| Formula | System | Theory | Remark | Surface reaction energy ΔE, each adsorbate in its own cell [eV] |
|---|---|---|---|---|
| dissociation of CH$_2$OH* into HCHO* and H* on the Si-terminated HfSi(210) surface (lattice parameters b < c < a) | - | RPBE//rev-vdW-DF2 | not checked against measurements | -0.58 |
| reaction Al(Me-amd)(C2H5)2* → Al(C2H5)2* + Me-amd* on Al/Cu-terminated θ-CuAl2(101) | Me-amd: N,N'-dimethylacetamidinate | optB88-vdW//rev-vdW-DF2 | this method puts whole depositions too far uphill | 0.20 |